Computed values

Pt2 Si1 (10-10) (P-62m, #189) (Pt termination above Si) was studied in r2SCAN, where its surface energy equals 1.62 J/m². Within r2SCAN, N2 Sc1 Y1 (100) (P4/mmm, #123) (half a plane of YN termination above ScN) is found to have a surface energy of 1.62 J/m². Within r2SCAN+rVV10, C6H8Cl2CuN2 (100) (C2/m, #12) (H2Cl termination above 2 H) is found to have a surface energy of 0.15 J/m². Within r2SCAN, Mo1 O6 Sb2 (001) (P-1, #2) (4 O termination above 4 Sb) is found to have a surface energy of 0.37 J/m². Within r2SCAN+U, O5 Sr1 V2 (010) (Pmmn, #59) (O termination above V, O and SrO) is found to have a surface energy of 1.03 J/m². Within r2SCAN, K3 Mn2 O8 (0001) (R-3m, #166) (K termination above 3 O) is found to have a surface energy of 0.25 J/m². Within r2SCAN, Ag1 Ca1 Mg1 (001) (Pnma, #62) (Ca termination above Ag) is found to have a surface energy of 0.81 J/m².